DFT results

According to r2SCAN, thallium(I) tetrafluoroborate (TlBF<sub>4</sub>) in Pnma, #62 has a G of 5.8 GPa, an E of 15.9 GPa, a Poisson coefficient of 0.38, a calculated density of 5.24 g/cm3, a K of 21.8 GPa and a universal anisotropy index A^U of 2.0. In the lab, TlBF4 (Pnma) shows a bulk modulus of 16.8 GPa. According to r2SCAN+U, BaMo<sub>2</sub>(P<sub>2</sub>O<sub>7</sub>)<sub>2</sub> in C2/c, #15 has a G of 43.3 GPa, an E of 105 GPa, a Poisson coefficient of 0.22, a calculated density of 4.03 g/cm3, a K of 58.3 GPa and a universal anisotropy index A^U of 1.3.